DFT results

1. V2SiO5 in #70: r2SCAN+U largest atom-resolved magnetic moment 1.48 μB, saturation magnetisation μ_0M_s 0.00 T, energy by which FM order is favored over the best competing order -101 meV per magnetic atom
2. CoNi12Ge3 in #123: DFT-r2SCAN E_f -0.17 eV per atom
3. Y4Ir2Cl in R-3m: r2SCAN+D4 bulk modulus B 47 GPa
4. (111)-oriented ZrV47N24 surface in #8: DFT-r2SCAN surface energy 2.81 J m-2
5. Ba(BF4)F in Pmn21: r2SCAN+rVV10 crystal density 4.35 g cm⁻³, ΔE vs. competing phases -9 meV/atom, cohesive energy per atom 5.55 eV per atom
6. Bi2Si3O9 in #176, V_{O}^{0}, O-rich growth conditions: r2SCAN0 defect formation energy 4.93 eV
7. (121)-oriented NbGe surface in #71: DFT-r2SCAN workfunction 4.18 eV
8. LaMnSi in #129: DFT-r2SCAN crystal density 5.54 g cm⁻³, ΔE vs. competing phases -43 meV/atom, cohesive energy per atom 4.55 eV per atom
9. cubic Laves phase HfCr2, elements: metals: DFT-PBEsol lowest antisite pair formation energy 2.54 eV
10. In3AsSe6 in Pm: a fit to the RPA's screening (on r2SCAN's bands) inverse range of the dielectric screening 1.22 Å⁻¹
11. La2In in #187: DFT-r2SCAN largest atom-resolved magnetic moment 0.34 μB, saturation magnetisation μ_0M_s 0.00 T, magnitude of the spin polarization at the Fermi level 0.00 %, energy by which FM order is favored over the best competing order -9 meV per magnetic atom
12. TbSbTe in #62: DFT-r2SCAN crystal density 7.96 g cm⁻³, ΔE vs. competing phases 5 meV/atom, density of states at the Fermi level 0.09 per eV per atom
13. (130)-oriented Nb3AlN surface in #63: DFT-r2SCAN surface energy 1.86 J m-2
14. Sr2GaTaO6 (strontium gallium tantalate) in #87: G₀W₀@r2SCAN calculated G0W0 band gap 6.36 eV
15. (110)-oriented MgNbO4 surface in #2: band alignment in G0W0 (on r2SCAN's bands) G0W0 ionization potential 7.64 eV, EA (G0W0) 2.35 eV
16. BaSr3Zr4O12 in #123: DFT-r2SCAN average volume per atom 14.4 A^3/atom
17. Al7W8MoO32 in #8: r2SCAN+U crystal density 7.71 g cm⁻³, ΔE vs. competing phases 13 meV/atom
18. double perovskite Sr2ErMoO6: r2SCAN+rVV10 E_f -3.15 eV per atom
19. weberite-type Ag2NiAlF7: r2SCAN+U elongation of the Wulff shape 1.1, Wulff shape flatness 1.1, fractional area of the dominant set of symmetry-equivalent faces on the Wulff polyhedron 47 %, ⟨γ⟩_Wulff 0.68 J m-2, formation energy at a particle size of 5 nm -2.420 eV per atom, equilibrium crystal shape (ECS) sphericity Ψ 0.909
20. AgCuHgGeTe4 in #82: r2SCAN+rVV10 average volume per atom 29.8 A^3/atom
21. AgRhO2 in #194: r2SCAN+U+rVV10 crystal density 8.00 g cm⁻³, ΔE vs. competing phases 10 meV/atom
22. (10-12)-oriented Mn5Ge3 surface in #193: RPBE adsorption energy of atomic hydrogen at the GGA-RPBE level -0.60 eV
23. V3B4 in Immm, no spin: DFT-r2SCAN E_f -0.88 eV per atom; vs experiment: V3B4 (Immm): formation enthalpy -486.6 kJ/mol (298 K)
24. (11-20)-oriented Nb10Ge7 surface in #162: DFT-r2SCAN workfunction 4.56 eV
25. BaGaBi2 in #15: HSE06 with spin-orbit coupling calculated electronic band gap 0.00 eV
26. CuHgTe2 in I-42d: DFT-r2SCAN E_f -0.12 eV per atom
27. La4Ag3Ga in #38: DFT-r2SCAN E_f -0.34 eV per atom
28. hexagonal GST-147: vdW-DF3-opt2 E_f -0.11 eV per atom; vs experiment: formation enthalpy -135.32 kJ/mol (layered tetradymite-like, 298 K, silver-saturated, extrapolated from 455-505 K, EMF of galvanic cells)
29. (103)-oriented ErCu2Ge2 surface in #139: RPBE adsorption energy of atomic hydrogen at the GGA-RPBE level 0.22 eV, adsorption energy of atomic sulfur at the GGA-RPBE level -1.38 eV, DFT-RPBE ΔΔE_ads(H − S) 1.60 eV
30. Li2RhIn in F-43m: DFT-r2SCAN bulk modulus B 78 GPa
31. Zr2CoP in #11: DFT-PBEsol net spin moment 0.00 μB per atom
32. Sb3AsTe6 in #8: r2SCAN+D4 E_f -0.09 eV per atom